Calculated properties

When Cd5ZnSe4Te2 (space group P3m1) is calculated with r2SCAN meta-GGA, the enthalpy of formation is -0.67 eV/atom.